| crystal | symmetry | theory | calculated bandgap energy [eV] |
|---|---|---|---|
| KLuMgSe$_3$ | Cmcm | HSE | 3.39 |
| ordered Mg$_{0.5}$Zn$_{0.5}$Te | Pmn2$_1$ | HSE | 2.70 |